{"formula": "4H-silicon carbide", "case": "P_Si-O_i associate, 4H polytype, charge 0, spin 1/2, on the hexagonal site of Si, about Cs symmetry, nucleus: C with 1 P at 1.81 Å and 3 Si at 1.90 Å, 1.81 Å from the atom with the most spin, mean of 2 alike", "xc": "r2SCAN on HSE06 geometries", "remark": "this charge is never the stable one; in a test radical the isotropic part was over 25% off the all-electron value", "¹³C isotropic hyperfine parameter a_iso [MHz]": 60.7, "axial component b of the carbon-13 hyperfine tensor (A∥ = a + 2b) [MHz]": 3.35}